Calculated properties

compound; space group; method; result
CeMn3Cr4O12; Im-3; r2SCAN+U; cell volume per atom 10.2 A^3/atom
K2SbF5 (potassium pentafluoroantimonate(III)); P21/c; r2SCAN shifted to the HSE06 gap; "photon energy at which the direct absorption coefficient reaches 1 μm⁻¹ 6.03 eV; computed absorption onset relative to the band gap 0.07 eV; photon energy at which the direct absorption coefficient reaches 10 μm⁻¹ 6.08 eV; α_dir(589 nm) 0.00 per μm; theoretical maximum power conversion efficiency of a 0.5 μm thick solar cell from direct absorption 0.0 %"
C9H9NO5S; P-1; HSE06; computed electronic band gap 3.49 eV
Y2CuInTe4; Cmcm; r2SCAN+rVV10; "shear modulus μ 21.1 GPa; Young modulus 54.1 GPa; Poisson's ratio 0.28; density 5.98 g/cm3; incompressibility K 41.8 GPa; universal anisotropy 0.80"
Hf2CoIr2CuGa2; P-4m2; r2SCAN; magnitude of the spin contribution to the cobalt magnetic moment in the presence of SOC 1.57 μ_B
La2FeAuC; P4/mmm; r2SCAN; maximum sphere-projected spin moment 2.11 μ_B
Sr2LaAl2Sb4; C2/m; r2SCAN+rVV10; "ε2^inter(0.5 eV) 11; ε2^inter(0.75 eV) 8.6; ε2^inter(1 eV) 6.4; ε2^inter(1.25 eV) 6.8; ε2^inter(1.5 eV) 6.9; ε2^inter(2 eV) 11"
Tl5IF4; C2/m; r2SCAN+rVV10 shifted to the HSE06 gap; "computed absorption onset relative to the band gap 0.41 eV; photon energy at which the direct absorption coefficient reaches 10 μm⁻¹ 3.30 eV; α_dir(589 nm) 0.00 per μm; theoretical maximum power conversion efficiency of a 0.5 μm thick solar cell from direct absorption 5.4 %"